triclinic Mg9Ni6Ga4O21 in P-1, triclinic by r2SCAN+U (remark: the magnetic order is undecided) => magnetization M 0.10 μB/atom
triclinic GdSnI8O23Cl in P1, triclinic by r2SCAN+rVV10 (remark: the magnetic order is undecided) => magnetization M 0.21 μB/atom
rhombohedral BeSnF6 in R-3, rhombohedral by r2SCAN => E_ST(h⁺) 2.07 eV, position of the hole polaron level relative to the valence band edge 5.29 eV
cubic Ba8ZnB6N12 in Fd-3m, cubic by HSE06 => calculated bandgap energy 3.20 eV
rhombohedral La2InSbN2 in R3m, rhombohedral by HSE06 => cell volume per atom 23.9 Å^3/atom
tetragonal CsGaSb4Si2Se12 in P-42c, tetragonal by derived from HSE06, and from the study of doping limits (r2SCAN+rVV10, against HSE06's band edges) => separation of the n-type and p-type Fermi-level pinning energies 0.67 eV
orthorhombic NaLiS in Pnma, orthorhombic by HSE06 => calculated smallest direct band-gap energy E_g,dir 4.35 eV
monoclinic ZnAl3GeN5 in P21, monoclinic by r2SCAN => elastic shear modulus 120 GPa, elastic modulus 301 GPa
tetragonal Cd10P2O4S9F4 in P-4, tetragonal, (001) face by band alignment in G0W0 (on r2SCAN's bands) (remark: the crystal distorts in a learned potential) => ionisation energy of the most stable surface (G₀W₀) 8.14 eV, G0W0 electron affinity 5.56 eV
monoclinic Ni(NO3)2·2H2O in P21/c, monoclinic by r2SCAN+U+rVV10 (remark: the magnetic order is undecided) => magnetization M 0.13 μB/atom
orthorhombic Zr3Te7 in Pmmn, orthorhombic by r2SCAN+rVV10 => bulk modulus 28 GPa
Co16Al15B in Cmmm by r2SCAN => ΔH_f -0.47 eV/atom
RbNb5O13 in P2/c by r2SCAN => bulk modulus 93 GPa
rhombohedral NaBi4S7 in R-3m, rhombohedral by r2SCAN+rVV10 => cell volume per atom 25.3 Å^3/atom
trigonal Ni3Zn2Ge4 in P-3m1, trigonal by r2SCAN => magnetization M 0.00 μB/atom
orthorhombic BaCu6Si2 in Cmcm, orthorhombic, (100) face by r2SCAN => work function Φ 3.53 eV